Crystal	Space group	Case	Method	Remark	Result
Nb₃Ru₄Ga	R-3m, rhombohedral	neutral Nb vacancy (V_Nb) (14-fold site), 32-atom supercell	DFT-HSE06	-	density of states within about 0.4 eV of the Fermi level 0.342 states/eV per atom
Ti₆Co₇Al₁₆	Fm-3m, cubic	Ni-for-Co substitution (Ni_Co) (site 1 of 2), 1 of 7 replaced	DFT-PBEsol	-	density of states within about 0.4 eV of the Fermi level 0.662 states/eV per atom
Cd₄SnSe₅	C2/m, monoclinic	Al-for-Cd substitution (Al_Cd) (site 1 of 2), 1 of 12 replaced	DFT-r2SCAN	-	density of states within about 0.4 eV of the Fermi level 0.080 states/eV per atom
Sr₂MgRh₄Ge₃	P-4m2, tetragonal	-	DFT-r2SCAN	-	density of states within about 0.4 eV of the Fermi level 0.408 states/eV per atom
MoSn2	I4/mcm	Cd substituting for Sn, 1 in 16	DFT (LDA)	-	density of states within about 0.4 eV of the Fermi level 0.486 states/eV per atom
Hf₂ZrVSe₈	P2/m, monoclinic	neutral Hf vacancy (Vac_Hf) (site 1 of 2), 24-atom supercell	r2SCAN+D3(BJ)	doubtful	density of states within about 0.4 eV of the Fermi level 0.347 states/eV per atom; spin polarisation near the Fermi level -24.85 %; largest spin moment on one atom 1.067 μB
ordered Ta₀.₅Nb₀.₅Mo	Pmmm, orthorhombic	neutral Ta on the Mo site (Ta_Mo) (next to 4 Mo and 4 Ta), 32-atom supercell	vdW-DF2	-	density of states within about 0.4 eV of the Fermi level 0.754 states/eV per atom
Sr₂Rh₄Ga₃Sn	P-4m2, tetragonal	neutral Sn on the Ga site (Sn_Ga) (4-fold site), 30-atom supercell	DFT-PBEsol	-	density of states within about 0.4 eV of the Fermi level 0.467 states/eV per atom